Compound  Symmetry  Theory  Formation energy [eV per atom]
La₃InB  Pm-3m, No. 221  r2SCAN+rVV10  -0.26
LaNi5P3  Cmcm  r²SCAN  -0.86
Y2GeI2  R-3m  rev-vdW-DF2  -1.29
LiPt₂Bi₃  R3m, No. 160  r²SCAN  -0.35